DFT results

hydroxylated (001) face of monoclinic-phase HfO₂ bearing 7.6 bridging OH groups per square nanometer, intact adsorbed N2H4, θ = 0.95 nm⁻² / r²SCAN on r²SCAN+rVV10 geometries / vacuum level (VL) shift due to the adsorbate, referenced to the adsorbate-free surface: -0.99 eV